Simulation summary

Q: What does r²SCAN+D3(BJ)-ATM give for a (100) slab of tetragonal BaPd2InGe in P4/nmm (4.5 Å film)?
A: The surface energy γ is 0.9 J/m2.

Task: estimate the rev-vdW-DF2 result for a (100) slab of tetragonal YbNi2Ge2 in I4/mmm (4.0 Å film) (remark: doubtful: it includes the strain energy of another functional's geometry).
Answer: surface energy γ 1.3 J/m2

Q: What does r²SCAN give for a (100) slab of tetragonal V2PtSi2 in P4/mbm (9.3 Å film)?
A: The surface energy γ is 2.3 J/m2.

Task: estimate the r²SCAN result for a (100) slab of tetragonal SrRuAgP in P4/nmm (7.9 Å film).
Answer: surface energy γ 1.2 J/m2

Task: estimate the GGA-PBEsol result for a (100) slab of tetragonal SrZn2Ge2 in P4/nmm (4.3 Å film).
Answer: surface energy γ 0.9 J/m2

Task: estimate the HISS result for a (001) slab of tetragonal LaCo4B4 in P4_2/n (5.6 Å film) (remark: doubtful: it includes the strain energy of another functional's geometry).
Answer: surface energy γ 2.8 J/m2

Task: estimate the r²SCAN+rVV10 result for the (111) surface of Ti2Rh6B in Fm-3m (18.0 Å film).
Answer: surface energy γ 2.8 J/m2

Q: What does LDA give for a (11-20) slab of hexagonal LaSF (lanthanum fluorosulfide) in P-6m2 (4.1 Å film) (remark: doubtful: it includes the strain energy of another functional's geometry)?
A: The surface energy γ is 0.7 J/m2.

Q: What does MACE-MPA-0 (machine-learned potential) give for a (001) slab of cubic BaPdGe in P2_13 (13.5 Å film)?
A: The surface energy γ is 0.7 J/m2.

Task: estimate the r²SCAN+SOC result for a (100) slab of tetragonal Cu8Ge in I4/mmm (3.8 Å film) (remark: doubtful: it includes the strain energy of another functional's geometry).
Answer: surface energy γ 1.7 J/m2

Task: estimate the r²SCAN result for a (101) slab of tetragonal Mo2Pd3 in I4/mmm (8.1 Å film).
Answer: surface energy γ 2.4 J/m2

Task: estimate the r²SCAN+SOC result for a (11-20) slab of rhombohedral PdSnSe2 in R-3m (3.9 Å film).
Answer: surface energy γ 0.3 J/m2

Q: What does r²SCAN give for the (100) surface of PtCuAl4 in C2/m (20.2 Å film)?
A: The surface energy γ is 1.4 J/m2.

Task: estimate the HSE result for a (11-20) slab of hexagonal FeCo7 in P-6m2 (3.7 Å film) (remark: doubtful: it includes the strain energy of another functional's geometry).
Answer: surface energy γ 1.6 J/m2

Q: What does rev-vdW-DF2 give for a (110) slab of cubic KSrRhH6 in F-43m (5.4 Å film) (remark: doubtful: it includes the strain energy of another functional's geometry)?
A: The surface energy γ is 0.5 J/m2.

Task: estimate the r²SCAN result for a (110) slab of tetragonal BSi2As in I-42d (9.0 Å film).
Answer: surface energy γ 1.7 J/m2